NO adsorbed on Mo(110), with half a layer of O in threefold hollows (2×1), coverage 0.89 per nm², intact / RPBE (remark: a bond of the surface opens) / shortest bond from adsorbate N to surface Mo: 2.03 Å
OH-terminated α-cristobalite SiO₂(101) bearing 4.9 single Si–OH groups per square nanometer, C atom (in C5H14InO; bonded to 3 H and C; one of 2 alike) of reacted InMe2(OiPr) (turned into C5H14InO (with H from the slab, on O)), 0.61 nm⁻² coverage / r2SCAN on r2SCAN+rVV10 geometries (remark: other products may be lower) / Bader effective charge of carbon in the ground state: 0.02 e / net Bader charge of the core-ionized carbon atom, core-hole charge included: -1.10 e / ΔN_Bader of the adsorbate (core-hole state minus ground state, overestimates charge transfer): 0.06 / range (max − min) of C 1s shifts over like atoms in the initial-state approximation: 0.24 eV
polar orthorhombic Hf₀.₅Zr₀.₅O₂ (space group 29) with cation-site Ga at 12.5% and compensating O vacancies on 3.12% of the O sublattice, coherently strained (001) film, 0% biaxial, disorder represented by one Hf₁₄Zr₁₄Ga₄O₆₂ quasirandom cell, single ferroelectric domain, 1-axis long, 3-axis parallel to the fluorite-referenced polarization / LDA (remark: not checked against measurements) / elastic stiffness coefficient c44 (Voigt notation): 70 GPa / elastic stiffness coefficient c55 (Voigt notation): 58 GPa / elastic stiffness coefficient c66 (Voigt notation): 83 GPa
Si(100)-(2×1), with one H on each dimer atom, reaction Si-H* + Ru(dmbd)(CO)3 → Si-Ru(CO)3(dmbd·H)* (Ru(dmbd)(CO)3 = tricarbonyl(2,3-dimethylbutadiene)ruthenium), 1.18 nm² cell, gas at 10 Pa / transition-state theory on rev-vdW-DF2//r2SCAN+rVV10 (remark: this method missed its lab check on sticking probabilities; the saddle may be that of another motion) / activation energy for reaction out of the adsorbed state from the Arrhenius equation at 250 °C: 1.39 eV / log10 of the first-order rate constant for reaction of the adsorbed species, in s⁻¹, at 250 °C: -1.0 / common logarithm of the rate coefficient for the reverse process (per second) at 250 °C: 2.3 / log10(forward TOF / s⁻¹) at 250 °C, without the back reaction: -10.8
ruthenium monosilicide (Pm3̄m), tensile axis ∥ [110], all other σij = 0 / r2SCAN (remark: past the first instability in r2SCAN) / volume strain εV in tension at ε = 7.5%: 3.5 % / volume strain εV in tension at ε = 10%: 5.0 % / volume strain εV in tension at ε = 12.5%: 6.5 % / volume strain εV in tension at ε = 15%: 8.1 % / volume strain εV in tension at ε = 17.5%: 9.8 % / volume strain εV in tension at ε = 20%: 11.6 %
[Pt(NH₃)(OH)(H₂O)₂]+ in water, square-planar geometry, singlet state / B3LYP-D4/C-PCM with no outer waters / highest vibrational wavenumber in the harmonic approximation: 3784 1/cm
loss of one Cl atom from adsorbed SiCl₂N(CH₃)₂ to the surface, forming SiClN(CH₃)₂* and Cl*, on Si-terminated TiSi₂ (C54) (111) / rev-vdW-DF2 (remark: not checked against measurements) / energy of reaction with all species adsorbed separately: 0.37 eV
copper (Fm3̄m), (111)[112̄] shear with a fixed superimposed hydrostatic pressure of 4 GPa, other stresses relaxed to their hydrostatic values, stress and strain in excess of the hydrostatic preload / r2SCAN / normal strain εn across the shear plane at γ = 15.8%: 0.2 % / normal strain εn across the shear plane at γ = 17.5%: 0.2 %